r²SCAN run on Zr3CuAl3Si2 (P31m), Zn substituting for Al, 1 in 9 finished: unit-cell parameter a = 6.725 angstrom, lattice parameter c = 3.797 angstrom, mean dopant-site bond length (CN = 12) = 2.838 angstrom, change in average atomic volume = -0.146 %
PBEsol run on MnRh2Al (Fm-3m), Cr substituting for Mn, 1 in 8 finished: unit-cell parameter a = 5.960 angstrom, mean dopant-site bond length (CN = 8) = 2.563 angstrom, change in average atomic volume = 0.102 %